Task: estimate the r2SCAN meta-GGA result for ScAl$_{3}$O$_{6}$ (P$\bar{3}$m1, No. 164).
Answer: density 3.79 g/cm³, energy above competing phases 313 meV/atom and cohesive energy 6.32 eV/atom

Task: estimate the r2SCAN meta-GGA result for Zn$_{2}$GeS$_{4}$ (I$\bar{4}$, No. 82).
Answer: density 3.81 g/cm³, energy above competing phases 19 meV/atom and cohesive energy 3.38 eV/atom

Q: What does r2SCAN meta-GGA give for Be$_{2}$Al$_{6}$O$_{11}$ (P$\bar{1}$, No. 2)?
A: The energy of formation is -3.2 eV per atom.

Q: What does r²SCAN+U give for BeNiScO$_{4}$ (Pnma, No. 62) (remark: the magnetic order is undecided)?
A: The largest atomic moment is 0.97 μB, the magnetisation is 0.17 T and the lead of parallel spins over the best other order is 1.8 meV per magnetic atom.

Task: estimate the r2SCAN meta-GGA result for ScZr8Co9Ni3Sn9 (P31m).
Answer: density 8.05 g/cm³, energy above competing phases 32 meV/atom, cohesive energy 5.01 eV/atom and states at Fermi level 0.21 per eV per atom

Q: What does r2SCAN meta-GGA give for Lu$_{2}$TeO$_{6}$ (Aea2, No. 41) (no spin)?
A: The volume is 13 Å³ per atom.

Q: What does r²SCAN+rVV10 give for the (101) surface of CoBr2 (Pnnm) (remark: perhaps lowered by a distortion)?
A: The surface energy is 0.4 J/m².

Task: estimate the r2SCAN meta-GGA result for Zn$_{3}$GeO$_{5}$ (Pca2$_{1}$, No. 29).
Answer: density 5.14 g/cm³, energy above competing phases 42 meV/atom and cohesive energy 4.19 eV/atom

Task: estimate the r²SCAN+rVV10 result for AgSn$_{2}$Bi$_{3}$ (Imm2, No. 44).
Answer: net moment 0.0 μB per atom

Q: What does r²SCAN+rVV10 give for a (110)-oriented surface of SiO$_{2}$ (Cmc2$_{1}$, No. 36) (remark: may be polar)?
A: The surface energy is 1.7 J/m².
In experiments on SiO2 (amorphous), the mean surface energy is 0.27 J/m² (surface enthalpy).

Q: What does r2SCAN meta-GGA give for Sr$_{3}$Ti$_{4}$Si$_{16}$N$_{28}$ (P$\bar{4}$3m, No. 215)?
A: The shear modulus is 121 GPa and the Young's modulus is 305 GPa.

Task: estimate the r2SCAN meta-GGA result for CaMgCu2As2 (P-3m1).
Answer: density 5.24 g/cm³, energy above competing phases 43 meV/atom and cohesive energy 3.57 eV/atom